Calculated properties

Task: estimate the r2SCAN (CP2K, relaxed, arrangements: 3, cutoff ry: 1400, force limit: 0.02, spin orbit: False) result for As hopping along Si³⁺-O-Si³⁺ at a rough Si(001)/SiO2 interface (across 21: Si-O-Si 146°).
Answer: formation energy relative to the atom in crystalline Si 3.80 eV

Q: What does hybrid DFT (HSE06) give for Si hopping along Si⁰-Si²⁺-O at a Si(001)/SiO2 interface, model B (entry 46: Si-Si 2.34 Å, Si-O-Si 150°) at +1.4% strain?
A: The formation energy relative to the atom in crystalline Si is 4.55 eV, the energy change in the hop is -0.860 eV and the migration barrier is 0.36 eV.